Computed values

outward diffusion of F at the W(110) surface, 1.8 F atoms/nm², from its most stable site 2.15 to 4.3 Å deep to that up to 2.15 Å deep by BEEF-vdW on rescaled rev-vdW-DF2 geometries (remark: not checked against measurements; not the effective barrier, as the route passes a lower minimum that would trap the atom) -> E_TS − E_IS without zero-point energy 0.91 eV
orthorhombic antimony(III) sulfide, Ge_{S}, at the 4c position, 3 × Sb at ⟨d⟩ = 2.75 Å by r²SCAN+rVV10 with HSE06 band edges (remark: a further charge may be stable) -> upper limit of the stable charge-state range 4 e, lower limit of the stable charge states -2 e
tetragonal SrTiO3 (space group I4/mcm), Tc on Ti's site, charge -1, spin 1, about C2h symmetry, nucleus: Ti with 6 O at 1.92 to 1.99 Å, 3.9 Å from the atom with the most spin, mean of 2 alike by HSE06 hybrid DFT (remark: some of the distortion may be the host's own) -> local spin population from Voronoi analysis 0.026 electrons, d contribution to the site's PAW-sphere spin magnetisation 0.026 electrons
one additional F atom incorporated in an amorphous Ta50C25N25 matrix, averaged over supercells, no ZPE correction by PBEsol on rescaled r²SCAN geometries (remark: not checked against measurements; a site's energy may be too low, if the glass itself settled; a most stable site has a host atom moved to another place, and a lower one may have been missed; the glass itself settled at a site, which makes this unsure; a learned potential made the glass) -> dissolution energy per atom from gaseous F2 at the most stable site -3.58 eV
Be/Hf co-doped rocksalt AlN with 25% Be and 25% Hf on the cation sites, cell and ions relaxed to zero stress, single Al24Be12Hf12N48 SQS cell by r2SCAN meta-GGA (remark: the same calculation in HSE06 missed its lab check) -> theoretical band gap (counting any defect levels) 2.24 eV
GaF3(01-12), fivefold site, reaction Ga* + 3 F* + 3 SiH4(g) → Ga vacancy + GaH3(g) + 3 SiH3F(g) at a top Ga atom (originally bonded to 5 F), cell area 2.01 nm² by r²SCAN+rVV10 (remark: this method missed its lab check on which materials etch) -> ΔE_overall per atom removed 3.24 eV
beta-gallia (space group C2/m), O_{i}, total spin moment of 1 μB in the +1 charge state and 0 μB in the 0 charge state by HISS (remark: this method missed its lab check) -> (1+/0) defect level above the top of the valence band 1.99 eV, (1+/0) defect level below the bottom of the conduction band 3.40 eV
hydroxylated Y2O3 (bixbyite) (111), 3.1 bridging OH/nm^2, reaction O-Y(C5H5)2* + H2O → O-Y(C5H5)(OH)* + CpH (co-reactant's ligand exchange; following O-H* + YCp3 → O-Y(C5H5)2* + CpH; the grafted Y is bonded to one O and one OH of the surface), surface supercell of 1.94 nm² by RPBE//r²SCAN+rVV10 (remark: r2SCAN+rVV10 missed its lab check on barriers; the barrier may be largely the molecule's release from another site) -> ΔE‡ (from the adsorbed state) 0.87 eV, transition-state energy relative to the separated reactants 0.33 eV, ΔE‡_rev (adsorbed products) 0.48 eV, overall barrier height, largest energy difference between any state and a later, higher one, counting desorption 0.87 eV